Calculated properties

## bond cleavage in adsorbed SiBr2I yielding SiBr2* + I* on the Mo/Si termination of tetragonal MoSi2(110)
optB88-vdW//rev-vdW-DF2 results
remark: not checked against measurements
surface reaction energy ΔE, each adsorbate in its own cell: -0.35 eV

## wurtzite gallium mononitride, nearest-neighbor Fe_Ga–Si_Ga pair, charge +1, spin 5/2, about C1 symmetry, nucleus: Si with 4 N at 1.77 to 1.79 Å, part of the defect, 3.18 Å from the atom with the most spin
DD-PBE0 on HSE06 geometries results
remark: the isotropic part lacks core polarization
isotropic hyperfine constant a(²⁹Si): -2.19 MHz
anisotropic ²⁹Si hyperfine constant b (A∥ = a + 2b): -0.47 MHz

## Pca2₁ Hf0.5Zr0.5O2 with 12.5% Al on cation sites, compensated by vacancies on 3.12% of O sites, in-plane lattice fixed to the polar phase's (111) plane at 0% biaxial strain, most stable orientation of this phase, one Hf14Zr14Al4O62 special quasirandom structure
r²SCAN+rVV10 results
remark: not checked against measurements; the best-oriented polar phase is strongly distorted
shortest axis of the pseudocubic unit cell: 4.989 Å
intermediate axis length of the pseudocubic unit cell: 5.038 Å
longest pseudocubic lattice constant: 5.227 Å

## the aqueous cleavage of the Sn-O bond of Sn(OH)3-OSn(OH)3 (a cluster model of SnO2) by HF, 6 further explicit waters, etchant at 1 mol/L, a path on which the metal first binds the new group
ωB97M-V/SMD//B3LYP-D4 results
remark: this method missed its lab check; in ωB97M-V/SMD it lies below a neighboring minimum, so is no barrier from that side; includes the metal's uptake of water; the metal may hold too few waters; forms with a further bridge, which can be much lower, were left out
Gibbs free energy of TS2 (2 H transfers) relative to the separated reactants at 25 °C: -92.7 kJ mol⁻¹

## c-boron monoarsenide, nearest-neighbor Be_B–Si_B pair, charge 0, atom: Be with 4 As at 2.13 Å, part of the defect
r²SCAN ΔSCF results
remark: such values missed their lab check, which had only other elements; one k-point can split like atoms by about 0.3 eV; functionals differ on Be's initial-state shifts
initial-state term of ΔEB(Be 1s) (reference: Be on the B site, defect charge -1): 0.50 eV
final-state screening term in ΔEB(Be 1s) relative to Be_B(q = -1): 0.00 eV

## gaseous Pt(MeCp)HMe2, name: hydridodimethyl(methylcyclopentadienyl)platinum
binary-encounter-Bethe (BEB) theory on G0W0 levels//ωB97X-D3(BJ) results
remark: not checked against measurements
total EI cross section (70 eV): 29.7 Å²
total EI cross section (100 eV): 28.7 Å²
total EI cross section (200 eV): 22.6 Å²
total EI cross section (500 eV): 13.2 Å²
total EI cross section (1000 eV): 7.97 Å²

## CaTiO3 (perovskite, 8 f.u.) with Na-for-Ca substitution (×2) and O vacancy (×1), lowest-energy configuration found, zero stress, space group P1, pseudocubic axes with a ≤ b ≤ c
PBEsol on r²SCAN+rVV10 geometries results
remark: this method missed its lab check
electronic dielectric constant along a: 5.92
electronic dielectric constant ε∞ along b: 5.79
optical permittivity ε∞ along c: 5.65

## zircon-type hafnium(IV) silicate, nearest-neighbor La_Hf–H_i pair, charge 0, C1 symmetry, local vibrational mode: the 3rd highest of 4, in a phonon gap
r²SCAN results
normalized kinetic energy distribution (KED) weight in the mode for a neighboring O atom 0.99 Å away from the defect's H: 0.42
fractional contribution of the defect's hydrogen atom to the kinetic energy of the mode: 0.28
kinetic energy distribution (KED) fraction for one silicon atom in the vicinity of the defect: 0.21
polar angle θ of the displacement relative to c (defect H): 39 deg

## formation of CH2OH* and H* from CH3OH* on the Ru(10-15) slab with EtCp preadsorbed at a surface density of 1.8 nm⁻², simulation cell of 1.69 nm² in the surface plane
rev-vdW-DF2 results
remark: this method missed its lab check on clean surfaces' barriers; the clean surface's cell may differ in width
coverage-induced shift of the transition-state energy from its clean-surface value, both relative to the gas phase: 0.43 eV

## Mg at the Σ7 (321)[-111] symmetric tilt grain boundary in fcc Ir, substituting on the most compressed Ir site, one solute atom per 0.83 nm²
r²SCAN results
remark: this method missed its lab check
segregation energy ΔE_seg from a bulk Ir substitutional site (negative if bound): 0.25 eV

## Rh in Fm-3m, solute Mn on the (111) surface, unreconstructed, with the B step (close-packed, with a triangular microfacet), on the vicinal (332) surface with terraces 12.3 Å wide, one Mn per 8.0 Å of step, with Mn attached to the step as an adatom
PBEsol results
local magnetic moment on Mn: 3.8 μ_B

## (101)-oriented alpha-cristobalite SiO2 with 4.9 Q3 Si-OH surface sites per nm², band of the O-H stretch of weakly hydrogen-bonded OH bonded to Hf and Si (one mode per cell) at the reacting site after the step O-HfCl3* + MeOH → O-HfCl2(OMe)* + HCl (earlier: HfCl4 binds at O-H and loses Cl as HCl), lateral cell size 1.6 nm²
r²SCAN+rVV10 results
remark: the product may have lower forms
average interatomic distance in the bonds that stretch: 0.972 Å
axial component of the bond's Cartesian interatomic force constant: 45.1 eV/Å²
hydrogen-to-oxygen distance in the hydrogen bond: 2.44 Å

## cubic hafnium(IV) carbide in Fm-3m, Au solute, chemical-potential range limited by precipitation of the pure elements or by vacancies forming spontaneously, without other compounds as competing phases
r²SCAN results
remark: this method missed its lab check; this route is in doubt
Hf-rich equilibrium activation enthalpy of diffusion via V_Hf, with its most stable site as the zero of energy: 13.59 eV
Q (V_Hf mechanism, equilibrium, C-rich, from the most stable site): 9.26 eV

## reaction SiH3N(CH3)2* → SiH2N(CH3)2* + H* on Si-terminated IrSi(011) (axes b < a < c) precovered with 5.1 F per nm², simulation cell of 1.57 nm² in the surface plane
harmonic transition-state theory on optB88-vdW//rev-vdW-DF2 results
remark: the same calculation in rev-vdW-DF2 missed its lab check on clean surfaces' barriers; any barrier to entering the layer is left out; only an estimate, as no saddle converged; may be too fast, as any rise to the separated fragments isn't counted
log10 of the probability of reaction per impinging gas molecule at 300 °C, provided the layer does not block it: 0.0

## orthorhombic titanium disilicide in Cmcm, C49 structure, axes a < c < b, uniaxial tension along [010], other stresses relaxed
RPBE results
remark: the same calculation in r2SCAN missed its lab check
ideal tensile strength (first maximum of the true stress): 20.0 GPa

## oxygen vacancy (V_O) close to the interface between amorphous ZrO2 and amorphous Al2O3, d = 0.0 Å from interface 1 into a-Al2O3, first shell 2 Al / 1 Zr, EF = EV (a-ZrO2), μ ref. O2 molecule
r²SCAN results
remark: one site in one model; not checked against measurements
E_f (q = 0): 6.52 eV

## otherwise clean Si(001)-2×1 whose top layer is Ge, band of the bend of GeH bonded to Ge and two Si (2 modes per cell) at the reacting site after the step SiH2* → SiH* + H* (bridging neighbouring atoms of two dimers in one row (Ge and Ge)), lateral cell size 2.4 nm²
PBEsol results
remark: not checked against measurements; the product may have lower forms; rough, from few k-points
IR intensity per cell summed over both in-plane directions: 590 km/mol

## pristine aluminum (111) substrate, C atom (bonded to 3 H and N; one of 2 alike) of intact adsorbed SiH3(NMe2), adsorbate coverage of 0.91 per nm²
r²SCAN on r²SCAN+rVV10 geometries results
Q_Bader of C (ground state): 0.24 e

## amorphous Ga-Zn oxide (Ga:Zn = 5:1), O atom (neighbours Ga at 1.87 Å (which has 4 O), Ga at 1.95 Å (5 O), Ga at 2.00 Å (4 O); 1.79 Å from the defect) at an O vacancy with one H 2.9 Å away (charge 0; as H on metal; the missing O was bonded to 3 Ga; the metals nearest to the vacant site are Ga at 1.7 Å, Ga at 1.8 Å, Ga at 2.2 Å, Ga at 3.4 Å and Ga at 3.4 Å)
LAK on r²SCAN geometries results
remark: not checked against measurements; a learned potential made the glass; this form is never the stable one in HSE06
isotropic ¹⁷O hyperfine constant a_iso: -74.2 MHz
principal value of A(¹⁷O) with the smallest magnitude: -61.2 MHz
intermediate-magnitude ¹⁷O A-tensor principal component: -61.8 MHz
principal ¹⁷O hyperfine coupling constant of largest magnitude: -99.7 MHz

## amorphous In-Ga oxide (In:Ga = 2:1), In atom (bonded to 5 O; to 6 O without the defect; 2.31 Å from the defect) at an O vacancy (charge +2; the missing O was bonded to 2 In and 1 Ga; nearest metals Ga at 2.0 Å, In at 2.3 Å, In at 2.5 Å, Ga at 2.7 Å and In at 3.0 Å)
LAK on r²SCAN geometries results
remark: such values missed their lab check, which had only other elements; a learned potential made the glass; the sign means little, as η is near 1
¹¹⁵In quadrupolar coupling constant C_Q: 193 MHz

## TiAl3 in I4/mmm, Ar trapped at a vacancy of Al, the lowest of the inequivalent Al sites, Ar next to 4 Ti and 8 Al, including the vacancy's formation, Ar taken from Ar gas, removed Al referred to the pure element
r²SCAN results
remark: not checked against measurements
solution energy E_sol excluding zero-point energy: 6.29 eV
heat of solution with zero-point correction: 6.33 eV

## hexagonal molybdenum monophosphide in P-6m2, interstitial Pt (Pt_i) diffusion
PBEsol on r²SCAN geometries results
remark: not checked against measurements
in-plane migration barrier, (001) plane: 1.81 eV
3D migration barrier: 1.96 eV
solution energy at the highest saddle point, relative to bulk Pt: 7.39 eV

## wurtzite AlN(0001) capacitor with short-circuited W(110) electrodes, 8 cation planes thick, bcc W strained to fit the film, abrupt single-domain model, polarized from bottom to top, with one N vacancy in the layer of cation plane 2 from the bottom, one per 42 Å², neutral cell, planes counted from the interface that the polarization points away from
r²SCAN+rVV10 results
remark: not checked against measurements
layer-resolved density of states at EF for cation layer 1: 0.0097 per eV per cation
layer-resolved density of states at EF for cation layer 2: 0.0016 per eV per cation
layer-resolved density of states at EF for cation layer 3: 0.00014 per eV per cation
layer-resolved density of states at EF for cation layer 4: 1.7e-05 per eV per cation
layer-resolved density of states at EF for cation layer 5: 3.8e-05 per eV per cation
layer-resolved density of states at EF for cation layer 6: 0.00049 per eV per cation

## C on Hf's site near the interface of amorphous HfO2 on amorphous InGaZn4O7, 1.2 Å into the amorphous HfO2 from interface 1, at a site bonded to 5 O
r²SCAN results
remark: one site in one model; a metastable level in HSE06; includes a wider rearrangement of the stack; involves a charge at which the stack's own anions bond to each other; the same calculation in HSE06 missed its lab check
(+2/+1) charge transition level above the VBM of amorphous InGaZn4O7: 1.20 eV

## rearranged form of fluorinated α-Al2O3(1-102), with terminal F and bridging F, after adsorbing 6.6 HF per nm², lateral cell area of 1.22 nm²
r²SCAN+rVV10 results
remark: a rebuilt layer, which a real surface needn't reach
initial mean Bader charge on lifted surface O with 2 bonds to added H: -1.71 e
post-modification mean Bader charge, lifted surface O bonded to 2 added H: -1.34 e
mean bond length before surface treatment for the retained back bonds to aluminum of a lifted surface oxygen atom binding 2 added H: 1.798 Å
average post-modification O–Al bond distance over the unbroken backbonds of lifted surface O coordinated to 2 added H: 1.868 Å

## *CH3Br → *CH3 + *Br on Mo5Si3(110) (Si-terminated)
RPBE//rev-vdW-DF2 results
remark: not checked against measurements
surface reaction energy ΔE, each adsorbate in its own cell: -1.68 eV

## intermediate in the gas-phase ligand-exchange reaction ReF6 + TiCl4 → ReClF5 + TiCl3F, doublet, old and new bonds simultaneously present
ωB97X-D3(BJ) results
length of the Re–F bond that is cleaved in the reaction: 2.05 Å
Mayer bond order (MBO) of the Re–F bond cleaved during the reaction: 0.48
length of the Ti–Cl bond that is cleaved in the reaction: 2.38 Å
Mayer bond order (MBO) of the Ti–Cl bond cleaved during the reaction: 0.66
Re–Cl distance (bond formed in the reaction): 2.50 Å
rhenium-chlorine bond order from Mayer analysis for the bond that the reaction forms: 0.60

## a Si dangling bond (backed by three Si) near the interface of HfO2 on Si(001), 0.7 Å into the Si from interface 2, the lower (001) face of Si against HfO2, total charge 0, reaction: Si-H + H2O → Si-OH + H2
HSE06 results
remark: one path at one site in one model; an end point may not be fully relaxed; the path dips below its end; not checked against measurements
relative energy of the final state (zero = neutral passivated site alone + H2O gas): -1.20 eV

## a-GaZnO (Ga:Zn = 1:2), Zn atom (bonded to 5 O; 3.91 Å from the defect) at an O vacancy holding one H (charge -1; as H on metal; the missing O was bonded to 1 Ga and 3 Zn; nearest metals Ga at 1.7 Å, Zn at 1.9 Å, Zn at 2.1 Å, Zn at 2.3 Å and Ga at 3.5 Å)
r²SCAN results
remark: not checked against measurements; a learned potential made the glass; metals trap two of the electrons, and in HSE06 such forms are almost never as stable as charge +1; without the cell's charged background, about 0.2 eV higher per unit of positive charge; with the core hole its sign may differ
initial-state ΔBE(Zn 1s) vs. the Zn mean in the defect-free film: -0.02 eV
initial-state Zn 1s core-level binding energy shift relative to the same atom in the defect-free structure: 0.06 eV

## amorphous InGaZnO_x (In/Ga/Zn molar ratio 2/1/3), Zn atom (neighbours O at 1.89, 1.91 and 1.99 Å; H at 1.81 Å; nearest metal Ga at 2.96 Å; 1.8 Å from the defect) at an O vacancy holding one H (charge +1; as H on metal; the missing O was bonded to 2 In and 2 Zn; nearest metals Zn at 2.0 Å, In at 2.1 Å, In at 2.4 Å, Zn at 2.5 Å and Zn at 3.5 Å)
r²SCAN results
remark: not checked against measurements; a learned potential made the glass; without the cell's charged background, about 0.2 eV higher per unit of positive charge; with the core hole its sign may differ
initial-state ΔBE(Zn 1s) vs. the Zn mean in the defect-free film: 0.83 eV
initial-state Zn 1s core-level binding energy shift relative to the same atom in the defect-free structure: 0.91 eV

## short-circuited Mo(110)/ZrO2(001)/Mo(110) capacitor with a polar Pca2_1 film, 8 cation planes thick, bcc Mo strained to fit the film, abrupt single-domain model, polarization counted from cubic fluorite, with 1 O removed for each outermost cation at its top interface, polarized away from the top interface
LDA on r²SCAN+rVV10 geometries results
remark: the same calculation in HSE06 missed its lab check
n-type Schottky barrier with polarisation pointing away from the interface: 0.95 eV
n-type SBH (polarization into the interface): 1.13 eV
hole injection barrier at the electrode from which the polarization points away: 2.86 eV
hole barrier Φh at the interface with positive bound polarization charge: 2.68 eV

## isolated Ti adatom at a close-packed step edge of W(110)
PBEsol results
remark: the same calculation in r2SCAN+rVV10 missed its lab check on metal adatoms
adsorption energy at the step foot, relative to the free atom (negative = bound): -6.716 eV